First-principles data

Calculations on the reaction Si(SiH3)4(g) → Si(SiH3)3* + SiH3* (dissociative adsorption; Si(SiH3)3 goes to the Ge adatom and SiH3 to the Ge rest atom) at an adatom and the nearest rest atom (bare Ge and bare Ge) on 2×2 adatom structure of clean Ge(111) (1.66 nm² cell) with transition-state theory on r2SCAN+rVV10 (remark: this method missed its lab check on barriers) yield a log₁₀ of the first-order rate constant for reaction from the adsorbed state, in s⁻¹, at 300 °C of 7.1, a log₁₀ of the first-order rate constant for reaction from the adsorbed state, in s⁻¹, at 400 °C of 7.7 and a log₁₀ of the first-order rate constant for reaction from the adsorbed state, in s⁻¹, at 500 °C of 8.2.